- In2GaN3 (space group P3m1): MACE-MPA-0 (machine-learned potential) Hill shear modulus 59.45 GPa, Hill-averaged Young's modulus 153.4 GPa, C11 198.6 GPa, C12 82.00 GPa, C13 73.37 GPa, C33 243.0 GPa
- C (space group Ia-3): rev-vdW-DF2 Hill shear modulus 509.7 GPa, Hill-averaged Young's modulus 1059 GPa, ΔE (vs. P63/mmc phase) 681.7 meV/atom, polycrystalline Poisson's ratio ν (Hill average) 0.039, Vickers hardness HV from an empirical formula 76.97 GPa [expt.: C (diamond, Fd-3m): shear modulus = 533.4 GPa (isotropic average), Young's modulus = 1000 GPa (type IIa), Poisson's ratio = 0.07 (CVD), Vickers hardness = 10000 kgf/mm²]